Computed values

According to MS1, orthorhombic AuC<sub>2</sub>N<sub>3</sub> (No. 63) (remark: doubtful: it includes the strain energy of another functional's geometry) has a formation energy of 0.52 eV per atom.
According to r²SCAN-L, Cd1 Li2 S1 Se1 Sn1 Te2 (Cm) (remark: doubtful) has an electron effective mass of 0.30 electron masses.
At the r²SCAN+rVV10 level, rhombohedral InSbGeSe<sub>4</sub> (No. 160) (remark: without LO-TO splitting) shows a highest zone-center phonon of 211 cm⁻¹.
According to r2SCAN meta-GGA, rhombohedral NbV<sub>3</sub>Ta<sub>2</sub> (No. 166) has a volume of 15.8 Å³ per atom.
At the DFT (PBEsol) level, BeCdHgSe3 (Cm) shows a hole mass (harmonic mean over directions) of 0.163 m_e, a shear modulus (Hill average) of 21.94 GPa, a Young's modulus (Hill average) of 58.48 GPa, a Poisson's ratio (Hill average) of 0.333 and a longitudinal speed of sound in a polycrystal of 3.681 km/s.
According to B3LYP+SOC, stannite Cu2CdSiTe4 (I-42m) (+0.5% biaxial strain in the (001) plane) has a calculated band gap of 1.12 eV.
At the HSE12 level, IrRhPt10 (C2/m) (+1.5% biaxial strain in the (001) plane) shows a density of states within about 0.4 eV of the Fermi level of 0.984 states/eV per atom, an energy relative to the unstrained cell of 4.482 meV/atom and a mean in-plane stress, positive in tension of 2.418 GPa.
At the DFT-LDA level, cubic AlZnMgCa (No. 216) (at 1.5 GPa) (remark: without LO-TO splitting) shows a highest zone-center phonon of 276 cm⁻¹.
According to r2SCAN meta-GGA, BaC2 (C2/c) has a bulk modulus of 41 GPa.
According to optB86b-vdW, tetragonal MgLi<sub>2</sub>GeTe<sub>4</sub> (No. 82) has a calculated band gap of 1.17 eV.
At the r2SCAN meta-GGA level, orthorhombic K<sub>3</sub>FrBr<sub>4</sub> (No. 65) shows an electron effective mass of 0.38 electron masses.
At the mBEEF level, tetragonal IrLa<sub>2</sub>Ca<sub>2</sub> (No. 123) shows a formation energy of -0.37 eV per atom.
According to r2SCAN meta-GGA, cubic AuSc<sub>5</sub>S<sub>8</sub> (No. 216) has a hole mass (harmonic mean over directions) of 0.788 m_e.
According to N12, hexagonal CuSc<sub>6</sub>P<sub>2</sub> (No. 189) has a magnetic moment of 0.00 μB per atom.
At the PET-OMat-S (machine-learned potential) level, cubic V<sub>2</sub>Nb (No. 227) (remark: without LO-TO splitting) shows a highest zone-center phonon of 342 cm⁻¹.
At the r2SCAN meta-GGA level, tetragonal PbRh<sub>4</sub>Y<sub>4</sub>Si<sub>3</sub> (No. 107) shows a density of 7.357 g/cm³, a mean distance to the nearest neighbour of 2.657 Å, a lattice constant a of 5.880 Å, a lattice constant c of 13.82 Å, a mean distance from Si to its 4 nearest neighbours of 2.463 Å and a mean distance from Pb to its 4 nearest neighbours of 2.762 Å.
According to TPSS, tetragonal Ir<sub>2</sub>SrAs<sub>2</sub> (No. 139) (on the lattice of SrNi2As2) has a density of states within about 0.2 eV of the Fermi level of 0.643 states/eV per atom.
According to vdW-DF2, orthorhombic NiZrGe (No. 62) (on the lattice of TiNiGe) has a density of states within about 0.4 eV of the Fermi level of 0.432 states/eV per atom.
According to r2SCAN meta-GGA, monoclinic AlWO<sub>4</sub> (No. 12) (remark: without LO-TO splitting) has a highest zone-center phonon of 895 cm⁻¹.
At the r2SCAN meta-GGA level, NbMoCN (R3m) (remark: without LO-TO splitting) shows a highest zone-center phonon of 697 cm⁻¹.
At the MACE-MPA-0 (machine-learned potential) level, cubic PtCuTiMg (No. 216) shows a formation energy of -0.53 eV per atom.
At the HSE06 hybrid DFT level, monoclinic Zn<sub>3</sub>CdSe<sub>3</sub>Te (No. 8) (-3% uniaxial strain along [001]) (remark: without LO-TO splitting) shows a highest zone-center phonon of 200 cm⁻¹.
According to DFT (PBEsol), cubic Pd<sub>2</sub>TiMg (No. 225) (remark: without LO-TO splitting) has a highest zone-center phonon of 295 cm⁻¹.
According to HISS, CuAl2-type In2Cu (I4/mcm) (+1.5% shear strain between [001] and [100]) has a density of states within about 0.2 eV of the Fermi level of 0.257 states/eV per atom, an energy relative to the unstrained cell of 0.782 meV/atom and a shear stress of 0.634 GPa.